When Mn2Ga3 (P4132) (no spin) is calculated with r²SCAN, the E_form is 0.18 eV per atom.